{"compound": "(110) tetragonal tungsten disilicide surface", "space_group": "No. 139", "system": "11.3-Å-thick slab", "method": "PBE", "density of states within about 0.2 eV of the Fermi level [states/eV per atom]": 0.476}
{"compound": "CuO", "space_group": "P42/mmc", "system": "(101) surface, 10.3 Å film", "method": "PBE+D3(BJ)", "density of states within about 0.2 eV of the Fermi level [states/eV per atom]": 0.623}
{"compound": "W2ReS6", "space_group": "Cm", "system": "sheet, 2 layers", "method": "PBE+D3(BJ)", "density of states within about 0.2 eV of the Fermi level [states/eV per atom]": 0.482}
{"compound": "AuYGe", "space_group": "No. 186", "method": "r²SCAN+rVV10", "density of states within about 0.2 eV of the Fermi level [states/eV per atom]": 0.239}
{"compound": "(100) ordered W0.5Mo0.5N surface", "space_group": "No. 44", "system": "5.7-Å-thick slab", "method": "PBEsol", "remark": "doubtful", "density of states within about 0.2 eV of the Fermi level [states/eV per atom]": 0.387}
{"compound": "InLiO", "space_group": "P4/mmm", "system": "(110) surface, 4.3 Å film", "method": "PBEsol", "density of states within about 0.2 eV of the Fermi level [states/eV per atom]": 0.226}
{"compound": "(110) rocksalt titanium carbide surface", "system": "9.2-Å-thick slab", "method": "LDA", "density of states within about 0.2 eV of the Fermi level [states/eV per atom]": 0.389}
{"compound": "SnCu3", "space_group": "No. 194", "method": "LDA", "density of states within about 0.2 eV of the Fermi level [states/eV per atom]": 0.248}
{"compound": "TiBr3 (titanium tribromide)", "space_group": "No. 2", "method": "PBE+D3(BJ)", "density of states within about 0.2 eV of the Fermi level [states/eV per atom]": 0.481, "spin polarisation near the Fermi level [%]": 99.93, "largest spin moment on one atom [μB]": 0.749}
{"compound": "RuNiSi4", "space_group": "P4/mmm", "method": "r2SCAN", "density of states within about 0.2 eV of the Fermi level [states/eV per atom]": 0.360}
{"compound": "(11-20) RuMo surface", "space_group": "No. 187", "system": "8.2-Å-thick slab", "method": "PBE", "density of states within about 0.2 eV of the Fermi level [states/eV per atom]": 1.017}
{"compound": "(110) Fe2BaS3 surface", "space_group": "No. 63", "system": "6.6-Å-thick slab", "method": "PBEsol", "remark": "doubtful", "density of states within about 0.2 eV of the Fermi level [states/eV per atom]": 0.761}
{"compound": "(010) Zr3CN2 surface", "space_group": "No. 71", "system": "6.9-Å-thick slab", "method": "PBEsol", "density of states within about 0.2 eV of the Fermi level [states/eV per atom]": 0.299}
{"compound": "(010) Ta3CN2 surface", "space_group": "No. 38", "system": "9.2-Å-thick slab", "method": "PBEsol", "density of states within about 0.2 eV of the Fermi level [states/eV per atom]": 0.494}
{"compound": "(11-20) Si2CGe surface", "space_group": "No. 160", "system": "8.5-Å-thick slab", "method": "PBEsol", "density of states within about 0.2 eV of the Fermi level [states/eV per atom]": 0.196}
{"compound": "(001) ZnLi surface", "space_group": "No. 227", "system": "8.9-Å-thick slab", "method": "rSCAN", "density of states within about 0.2 eV of the Fermi level [states/eV per atom]": 0.362}